Calculated properties

Sc4SnSe2S (Imma, No. 74) by DFT-HSE06 => calculated band gap 0.00 eV
W3B2 (P4/mbm, No. 127) by DFT-HSE06 => density of states within about 0.2 eV of the Fermi level 0.338 states/eV per atom